| compound | symmetry | case | method | remark | result |
|---|---|---|---|---|---|
| a-Al2O3 (7.2 OH/nm²) | - | reaction C4H7O2* + H* → nPrCOOH at a full inhibitor layer of butanoic acid (bound by nPrCOOH + OH* → C4H7O2* + H2O; 4.5 per nm²), 1.11 nm² supercell | transition-state theory on optB88-vdW//r2SCAN+rVV10 | r2SCAN+rVV10 missed its lab check on layers' densities and losses; one patch of a glass that a learned potential made; other bonds change too; the slab has a lower form | Arrhenius activation energy for product desorption into the gas phase at 250 °C 1.57 eV; log10(k_des/s⁻¹) of the gaseous product at 250 °C 3.8 |
| gas-phase reaction PtMe2(cod) + HF → PtMeF(cod) + CH4 | - | cod: 1,5-cyclooctadiene | transition-state theory on ωB97M(2)//PBE0-D3(BJ) | not checked against measurements; the barrier from the reactants' complex may be much higher | log10(k_obs/s⁻¹) under pseudo-first-order conditions, 100 Pa co-reactant, 200 °C -6.7; log10(k_obs/s⁻¹) under pseudo-first-order conditions, 100 Pa co-reactant, 300 °C -5.1; log10(k_obs/s⁻¹) under pseudo-first-order conditions, 100 Pa co-reactant, 400 °C -3.9 |
| CH2CH adsorbate on CoSi2(111), Si-terminated | - | - | optB88-vdW//rev-vdW-DF2 | the same calculation in rev-vdW-DF2 missed its lab check | formation energy w.r.t. CH4(g) + H2(g) 1.79 eV |
| gaseous Zr(NMe2)2 | - | name: bis(dimethylamido)zirconium | B2GP-PLYP-D3(BJ)//ωB97X-D3(BJ) | a ground state's spin is unsure | S–T gap E_triplet − E_singlet (without ZPVE) 0.05 eV |
| dimerized Si0.5Ge0.5(100)-(2×1) with all dimer atoms singly capped by hydrogen | - | etch step (*Ge)2(*GeH)SiH + H2O(g) → (*Ge)(*GeH)SiH(OH) + *GeH (H2O breaking the Si-Ge back bond), Si site with initial bond lengths Si-H 1.49 Å and Si-Ge 2.38, 2.39, 2.45 Å, breaking the 2.39 Å bond, 1.22 nm² cell | transition-state theory on r2SCAN+rVV10 | this method missed its lab check on barriers; one random arrangement of the alloy | base-10 logarithm of the reaction rate in s⁻¹ per unoccupied site, starting from the gaseous reactant at 1 Torr and 25 °C -16.9; base-10 logarithm of the reaction rate in s⁻¹ per unoccupied site, starting from the gaseous reactant at 1 Torr and 250 °C -8.8; base-10 logarithm of the reaction rate in s⁻¹ per unoccupied site, starting from the gaseous reactant at 1 Torr and 600 °C -4.3; log₁₀ of the surface reaction rate constant k (s⁻¹) from the adsorbed state at 25 °C -11.9; log₁₀ of the surface reaction rate constant k (s⁻¹) from the adsorbed state at 250 °C -2.4 |
| Sn–O hydrolysis (cluster: Sn(OH)3-OSn(OH)3, model for: SnO2, reagent and solvent: water) | - | no further explicit waters, etchant at 1 mol/L, hydrolysis | ωB97M-V/SMD//B3LYP-D4 | this method missed its lab check; the change with temperature is unreliable; the metal has fewer neighbors than in many solids, so may react far more easily than its film; the metal may hold too few waters; ωB97M-V's barriers on metals are below measured ones; forms with a further bridge, which can be much lower, were left out | activation free energy at 80 °C (largest rise from the reactants or any earlier minimum) 37.8 kJ/mol; log₁₀(k_TST/s⁻¹) per bond (pure H₂O, 80 °C) 7.3; activation free energy at 160 °C (largest rise from the reactants or any earlier minimum) 40.0 kJ/mol; log₁₀(k_TST/s⁻¹) per bond (pure H₂O, 160 °C) 8.1 |
| bare (110) face of NiAl | - | N atom (bonded to 2 H and N) of intact adsorbed N2H4, surface coverage 1.08 nm⁻² | r2SCAN on r2SCAN+rVV10 geometries | - | N Bader charge (ground state) -0.75 e; Bader charge of N with the core hole (hole charge included) -0.96 e; Bader electrons gained by the adsorbate upon core-hole creation (overestimates the charge transfer) 0.49 |
| L12-ordered Au3Cu | - | r²SCAN geometry | HSE06 | - | ballistic-limit conductance per cross-sectional area, current crossing the (001) plane 0.670 ×10¹⁵ S/m²; ballistic-limit conductance per cross-sectional area, current crossing the (110) plane 0.712 ×10¹⁵ S/m²; ballistic-limit conductance per cross-sectional area, current crossing the (111) plane 0.699 ×10¹⁵ S/m² |
| the reaction PH2* → PH* + H* on Mo/N-terminated β-Mo2N(001) | - | - | harmonic transition-state theory on RPBE//rev-vdW-DF2 | the saddle is mainly another motion than the bond's breaking | log10 k_fwd (s⁻¹) at 200 °C 11.9; log10 k_fwd (s⁻¹) at 300 °C 12.0; log10 k_fwd (s⁻¹) at 400 °C 12.1 |
| the aqueous conversion of [Zn(C6H5O7)(OH)(H2O)]²⁻ (distorted trigonal bipyramidal, singlet, ligand bound by 1 alcohol OH and 2 carboxyl O, protonated at coordinated alcohol O) to [Zn(C6H5O7)(OH)(H2O)2]²⁻ (square pyramidal, singlet, ligand bound by 1 alcohol OH and 1 carboxyl O, protonated at coordinated alcohol O) | - | balanced by liquid water; ligand, in any protonation state: citrate | PBE0-D3(BJ)/SMD//B3LYP-D4 with no outer waters | not checked against measurements | Gibbs energy change under standard-state conditions at 25 °C 27.0 kJ/mol |
| free-standing (01-11) film of 6 cation layers cut from hexagonal (P-3m1) La2O3 | - | 3.9 × 3.9 × 6.1 Å cell setting, -2% equibiaxial strain, adsorbate-free | r2SCAN+rVV10 | not checked against measurements; the k-mesh can miss a band edge | mean electron affinity χ of the two faces, referenced to the bulk conduction band minimum 1.23 eV |
| anatase (titanium dioxide) | - | Ni dopant on a Ti site (Ni_Ti), dopant-favourable growth limit, (Δμ_Ni, Δμ_Ti) = (-1.38, -7.8) eV with respect to the elements | r2SCAN with HSE06 band edges | not checked against measurements | formation energy with the Fermi level at midgap 1.92 eV |
| O vacancy near the amorphous HfO2/amorphous In2O3 interface | - | 6.5 Å into the amorphous In2O3 from interface 2, total charge 0, reaction: the O vacancy + H2 → 2 H on its cations | HISS | one path at one site in one model; not checked against measurements | forward barrier height 0.50 eV; barrier height for the reverse reaction 1.15 eV; reaction energy ΔE_r (E_FS − E_IS) -0.65 eV |
| Y-Rh-Ga compound Y3Rh3Ga8 | Immm | structure optimized with r2SCAN, axes chosen so that c > b > a | LAK | - | resistivity–mean free path product for transport along a, constant-λ approximation 18.2 ×10⁻¹⁶ Ω m²; ρ₀λ product along b (constant mean free path approximation) 17.1 ×10⁻¹⁶ Ω m²; resistivity–mean free path product for transport along c, constant-λ approximation 30.5 ×10⁻¹⁶ Ω m²; ρλ (constant λ, from direction-averaged σ) 20.5 ×10⁻¹⁶ Ω m² |
| organosilica glass (SiCOH) with Si:CH3 = 3:1 (model composition Si30C10O55H30) | - | reaction Si-CH3 + H2O → Si-OH + CH4 of one molecule with one Si-CH3 bond, in the activated complex, from one site chosen for its low-lying saddle point, scissile bond 1.83 Å, target Si with a first shell of 3 O and 1 C, leaving C with 3 H and 1 Si at 110°, 111° and 112° to the scissile bond | r2SCAN+rVV10 | the glass is a bond-switching model | Bader charge on the attacked Si atom 3.20 e; q_Bader(leaving C) -0.68 e; Bader charge q of the O from the incoming molecule -1.38 e; Bader charge of the transferred hydrogen 0.51 e |
| a-In-Ga-Zn-O (In:Ga:Zn = 1:2:1) containing an F_i defect | - | site where it relaxes to a fluoride ion in the -1 charge state, d(F–In) = 2.12 Å, d(F–Zn) = 2.14, 2.31 Å, E_F = E_C, μ_F = ½E(F2) | HSE06 | a learned potential made the glass; not checked against measurements; one site in one model | defect formation energy, q = -1 -3.24 eV |
| GaN (wurtzite), La content 16.7% of cation sites | - | (0001) film, biaxial strain ε = +2%, one Ga40La8N48 quasirandom cell, lowest-lying unconstrained +P to −P path found, 48 f.u. | HSE06 on r2SCAN+rVV10 geometries | not checked against measurements | energy barrier for polarization reversal 55.6 meV per formula unit |
| gaseous InMe⁻ | - | doublet, anion of: methylindium | ωB97X-D3(BJ) | more diffuse functions might bind the anion more | ZPE correction 0.889 eV; lowest harmonic frequency 376 cm-1; highest harmonic vibrational frequency 3078 cm-1 |
| bare Ru(10-10) | - | surface Ru atom (bonded to 8 Ru; level with the surface's top heavy atom; one of 8 alike) | r2SCAN ΔSCF on r2SCAN+rVV10 geometries | - | Ru 3d5/2 binding energy (referenced to the Fermi level, calibrated to one measured line) 279.51 eV; Ru 3d5/2 CLS relative to the substrate component -0.48 eV; initial-state contribution to the substrate-referenced ruthenium 3d5/2 binding-energy shift -0.36 eV; final-state component of the Ru 3d5/2 CLS (referenced to the substrate line) -0.12 eV |
| bare, unpassivated NiSi(010) (space group No. 62, Pnma setting, b shortest) | - | C atom (bonded to 3 H and N; one of 4 alike) of intact adsorbed SiH2(NMe2)2, surface coverage 0.89 nm⁻² | r2SCAN ΔSCF on r2SCAN+rVV10 geometries | not checked against measurements; the thin slab distorts; the surface is metastable, as it has a lower form; the hole is probably overscreened in this small cell; a charge-transfer final state, so the main line may lie higher | core-level C 1s binding-energy shift (relative to C bonded to 3 H and N in gaseous SiH2(NMe2)2, after adding the adsorbate-free surface's work function) 0.00 eV; final-state (screening) part of the C 1s shift (relative to C bonded to 3 H and N in gaseous SiH2(NMe2)2, after adding the adsorbate-free surface's work function) -1.41 eV |
| cleavage of the Si–H bond in the SiGeSn cluster model Si(SiH3)(SnH3)(OH)-H by aqueous F⁻ | - | 3 further explicit waters, etchant at 1 mol/L | LC-ωPBE-D3(BJ)/SMD//B3LYP-D4 | this method missed its lab check | Gibbs free energy of the reactant complex relative to the separated reactants at 25 °C 23.8 kJ/mol; relative Gibbs energy of the post-reaction complex (25 °C, separated reactants as zero) -28.5 kJ/mol |
| cyclo[CH(SiI2)CHCHCHCH]* → cyclo[CH(SiI)CHCHCHCH]* + I* on δ-Ni2Si(100) with Ni termination, lattice axes ordered b < a < c | - | - | optB88-vdW//rev-vdW-DF2 | not checked against measurements | reaction energy E_rxn, non-interacting separate adsorbates -0.27 eV |
| clean Co(0001) | - | ordered monolayer of the carboxylic acid C5H10O2 (R-COOH → RCOO* + ½ H2, R = butyl), surface density 3.81 molecules per nm², 1 in each cell | optB88-vdW on rev-vdW-DF2 geometries | this kind of calculation missed its lab check; such changes were mostly too negative; noisy by about 0.05 eV | WF shift vs. uncoated substrate -1.35 eV |
| isolated neutral In–Pt atom pair | - | b = 0 trajectory on the lowest electronic state found, as a function of relative translational energy | scalar-relativistic MP2 | not checked against measurements; lacks spin-orbit coupling, which matters here | closest-approach distance at 1 eV 1.896 angstrom; closest-approach distance at 3 eV 1.836 angstrom; closest-approach distance at 10 eV 1.698 angstrom; closest-approach distance at 30 eV 1.510 angstrom; closest-approach distance at 100 eV 1.254 angstrom; closest-approach distance at 300 eV 1.004 angstrom |